Calculated properties

## As<sub>4</sub>HfPd<sub>4</sub>Zr<sub>2</sub> (P1), neutral As<sub>Zr</sub> center (15-fold site), relative to the pure elements, supercell of 33 atoms
MACE-MPA-0 (machine-learned potential) results
E<sub>f</sub>: 3.11 eV

## Br<sub>3</sub>CsSr (R-3)
DD-r²SCANH results
calculated largest spacing between adjacent energy levels near the Fermi level: 7.532 eV
calculated E<sub>LUMO</sub> − E<sub>HOMO</sub>: 7.532 eV

## Co<sub>3</sub>MoNi<sub>4</sub> (I4/mmm), (100) surface plane, d<sub>slab</sub> = 8.7 Å
HISS results
magnetic moment: 1.32 μB/atom

## Ru2Al3 (I4/mmm), Ni substituting for Al (next to 9 Al and 5 Ru), 1 in 27
PBEsol results
substitution energy E<sub>sub</sub>: 1.56 eV